DFT results

formula, case, theory, remark, NQCC C_Q for ¹⁷O [MHz]
amorphous InGaZnO4 of low density (5.53 g/cm³), "O atom (bonded to 1 Ga and 2 Zn; to 1 Ga and 3 Zn without the defect; 3.55 Å from the defect) at interstitial H (charge +1; as a hydroxyl; nearest metals In at 2.5 Å, Zn at 2.6 Å, Zn at 2.8 Å, Ga at 2.9 Å and Zn at 3.2 Å)", LAK on r2SCAN geometries, "such values missed their lab check; a learned potential made the glass; the sign means little, as η is near 1", 2.85